| Crystal | Space group | System | Method | Calculated minimum direct band gap [eV] |
|---|---|---|---|---|
| orthorhombic LaAuSe₂ | Pnnm | cell parameters taken from LaAuS₂ | DFT (r2SCAN) | 1.720 |
| monoclinic KMgCuS₂ | P2/c | [001]–[010] shear strain: +4.5% | hybrid DFT (HSE06) | 3.664 |
| LaPbSbO6 | P312 | +2% biaxial strain in the (11-20) plane | DD-RSH-CAM | 5.001 |
| GaAl2As3 | I-4m2 | +1.2% biaxial strain in the (110) plane | DFT (r2SCAN) | 1.635 |